First-principles data

Crystal	System	Functional	Remark	0/-1 CTL referenced to the 4H-SiC VBM [eV]	Thermodynamic charge-transition level ε(0/-1) below the conduction-band minimum of 4H-SiC [eV]	0/-1 trap level above the valence band edge of amorphous SiO2 [eV]	Depth of the (0/-1) defect level below the conduction band edge of amorphous SiO2 [eV]
C interstitial defect in the vicinity of the nitrided SiO2/4H-SiC{0001} polar-face interface	5.5 Å into the amorphous SiO2 from interface 1, the Si face, (0001), of 4H-SiC against nitrided SiO2, bonded to 1 O + 1 Si at charge +2, bonded to 1 O + 2 Si at charge -1	HSE06	one site in one model; one charge is only metastable; includes a wider rearrangement of the stack; the defect moves or rebonds away from this site; this method missed its lab check	3.21	-0.07	5.72	1.76